At the DFT (r2SCAN) level, CaH₅B [R3] shows a density ρ of 1.45 g/cm^3, a formation energy with respect to competing phases of 44 meV per atom and an atomisation energy per atom of 3.27 eV per atom.
At the DFT (r2SCAN) level, Pd₂NiO₄ [Fd3̄m] shows a mean atomic volume of 11 A^3/atom.
According to HSEsol, Sr2ZnWO6 [C2/m] has a calculated minimum vertical gap between the valence and conduction bands of 4.80 eV, a density ρ of 7.11 g/cm^3 and a formation energy with respect to competing phases of -12 meV per atom.
According to DFT (r2SCAN), MnRuOs [Amm2] has a ΔEf of 0.0 eV per atom.
At the hybrid DFT (HSE06) level, ordered CsI₀.₇₅Cl₀.₂₅ [Pmmm] shows a calculated band gap of 4.8 eV.
At the DFT (r2SCAN) level, Sc6Ni16Ge7 [Fm-3m] (remark: the magnetic order is undecided) shows a magnetic moment of 0.0 Bohr magnetons per atom.
According to DFT (r2SCAN), Mg₃O₈ [R3̄m] has a ΔEf of -1.4 eV per atom.
According to DFT (r2SCAN), TcCuSr₂O₅ [Pmmm] has a density ρ of 5.84 g/cm^3, a formation energy with respect to competing phases of 51 meV per atom, an atomisation energy per atom of 5.26 eV per atom and a Fermi-level density of states of 0.12 per eV per atom.
At the r2SCAN+U level, MnCo₃O₄ [I4̄2m] shows a magnetic moment of 0.5 Bohr magnetons per atom.
According to DFT (r2SCAN), Na3FeO4 [Pmn21] has a magnetic moment of 0.0 Bohr magnetons per atom.
According to DD-r2SCANH with spin-orbit coupling, WLi₂O₄ [Fd3̄m] has an offset of the lowest direct gap above the band gap computed with DD-r²SCANH of 0.03 eV.
At the r2SCAN+U level, CuFeSiO4 [I-4] shows a largest site-resolved magnetic moment of 3.74 μB, a Js of 0.68 T and an energy change from FM to the most stable non-FM ordering of 8 meV per magnetic atom.
According to r2SCANh, ZnLi₂O₂ [Fdd2] has a calculated band gap of 4.0 eV.
According to DFT (r2SCAN), NiYSi₂ [Immm] has a calculated band gap of 0.0 eV.
According to r2SCAN+rVV10, ReW₃C₃ [P3m1] has a mean atomic volume of 11 A^3/atom.
At the r2SCAN+rVV10 level, MoZrI₇ [Cm] shows a magnetic moment of 0.2 Bohr magnetons per atom.
According to HSE06+D3, ScCrS3 [P6322] has a ΔEf of -1.6 eV per atom.
At the DFT (r2SCAN) level, BeBa₂B₆O₁₂ [I4̄2m] shows a ΔEf of -2.7 eV per atom.
At the DFT (PBE) level, Pt₂NaKTe₄ [Cm] shows a ΔEf of -0.6 eV per atom.
According to DFT (PBEsol), Nb₂Mn₂Ba₄O₁₁ [I4/mmm] has a mean atomic volume of 14 A^3/atom.
According to DFT (PBE), MnSe [R3m] has a ΔEf of -0.4 eV per atom. Experiment gives MnSe (Fm-3m) a formation enthalpy of -172 kJ/mol.
According to DFT (r2SCAN), Al₂NiThSi [I4mm] has a bulk modulus B0 of 119 GPa.
At the DFT (r2SCAN) level, Au₂Y [Imma] shows a magnetic moment of 0.0 Bohr magnetons per atom.
According to r2SCAN+rVV10, AgI₈Br [P1] has a magnetic moment of 0.0 Bohr magnetons per atom.